aqueous [AsO(PO$_4$)(OH)]³⁻ ion, trigonal pyramidal, singlet, ligand bound by 1 phosphoryl O; ligand, in any protonation state: phosphate / ωB97M-V/SMD//B3LYP-D4 with no outer waters / bond order (Wiberg) between As and the ligand phosphoryl O 0.62 / Wiberg bond order between As and the oxo ligand 1.15 / WBI(As–OH) 0.70